Simulation summary

## gas-phase reaction Ge(tBu)Cl3 → GeCl3 + tBu
CCSD(T)//PBE0-D3(BJ) results
BDE_298: 321.2 kJ mol⁻¹

## gas-phase reaction PCl2(hmds) → PCl2 + hmds, hmds: bis(trimethylsilyl)amido
r²SCAN-D4//PBE0-D3(BJ) results
remark: not checked against measurements
BDE_298: 326.9 kJ mol⁻¹

## gas-phase reaction Ga(C5Me5) → Ga + C5Me5
ωB97M-V//PBE0-D3(BJ) results
remark: not checked against measurements
BDE_298: 321.9 kJ mol⁻¹
ΔG$_{rxn}$ at 298 K and 1 bar: 274 kJ mol⁻¹
ΔG$_{rxn}$ at 500 K and 1 bar: 242 kJ mol⁻¹
ΔG$_{rxn}$ at 700 K and 1 bar: 209 kJ mol⁻¹

## gas-phase reaction Si(NMe2)2(OH)2 → Si(NMe2)2(OH) + OH
r²SCAN-D4//PBE0-D3(BJ) results
remark: not checked against measurements
BDE_298: 535.0 kJ mol⁻¹

## gas-phase reaction SEt2 → SEt + Et
ωB97M-V//PBE0-D3(BJ) results
remark: not checked against measurements
BDE_298: 302.5 kJ mol⁻¹
ΔG$_{rxn}$ at 298 K and 1 bar: 244 kJ mol⁻¹
ΔG$_{rxn}$ at 500 K and 1 bar: 204 kJ mol⁻¹
ΔG$_{rxn}$ at 700 K and 1 bar: 163 kJ mol⁻¹

## the gas-phase reaction ZrEtCl3 → ZrCl3 + Et
CCSD(T)//PBE0-D3(BJ) results
remark: not checked against measurements
BDE_298: 275.6 kJ mol⁻¹

## gas-phase reaction InH2(SH) → InH2 + SH
r²SCAN-D4//PBE0-D3(BJ) results
remark: not checked against measurements
BDE_298: 323.7 kJ mol⁻¹

## gas-phase reaction TaCl(OiPr)4 → TaCl(OiPr)3 + OiPr
ωB97M-V//PBE0-D3(BJ) results
remark: not checked against measurements
BDE_298: 435.8 kJ mol⁻¹
ΔG$_{rxn}$ at 298 K and 1 bar: 377 kJ mol⁻¹
ΔG$_{rxn}$ at 500 K and 1 bar: 335 kJ mol⁻¹
ΔG$_{rxn}$ at 700 K and 1 bar: 293 kJ mol⁻¹

## gas-phase reaction WOF4(NH3) → WOF4 + NH3
r²SCAN-D4//PBE0-D3(BJ) results
remark: this method missed its lab check
BDE_298: 101.6 kJ mol⁻¹

## gas-phase reaction Pt(iPr-fmd)2 → Pt(iPr-fmd) + iPr-fmd, iPr-fmd: N,N'-diisopropylformamidinato
PBE0-D3(BJ) results
remark: not checked against measurements
BDE_298: 443.9 kJ mol⁻¹
reaction entropy at 298 K and 1 bar: 246 J/(mol K)

## the gas-phase reaction GeCl3(acac) → GeCl2(acac) + Cl, acac: acetylacetonato
PBE0-D3(BJ) results
BDE_298: 329.3 kJ mol⁻¹
reaction entropy at 298 K and 1 bar: 141 J/(mol K)

## gas-phase reaction Fe(C6H6)(cod) → Fe(cod) + C6H6, cod: 1,5-cyclooctadiene
CCSD(T)//PBE0-D3(BJ) results
remark: not checked against measurements; a ground state's spin is unsure; a large T1 diagnostic
BDE_298: 259.8 kJ mol⁻¹

## gas-phase reaction SnI → Sn + I
ωB97M-V//PBE0-D3(BJ) results
remark: spin-orbit coupling is treated only roughly
BDE_298: 240.4 kJ mol⁻¹
ΔG$_{rxn}$ at 298 K and 1 bar: 217 kJ mol⁻¹
ΔG$_{rxn}$ at 500 K and 1 bar: 202 kJ mol⁻¹
ΔG$_{rxn}$ at 700 K and 1 bar: 185 kJ mol⁻¹

## the gas-phase reaction AlCl2(OtBu) → AlCl(OtBu) + Cl
CCSD(T)//PBE0-D3(BJ) results
remark: not checked against measurements
BDE_298: 486.5 kJ mol⁻¹

## gas-phase reaction SOCl2 → SCl2 + O
PBE0-D3(BJ) results
remark: not checked against measurements
BDE_298: 428.4 kJ mol⁻¹
reaction entropy at 298 K and 1 bar: 135 J/(mol K)

## gas-phase reaction InH2(NH2) → InH2 + NH2
PBE0-D3(BJ) results
remark: not checked against measurements
BDE_298: 313.1 kJ mol⁻¹
reaction entropy at 298 K and 1 bar: 147 J/(mol K)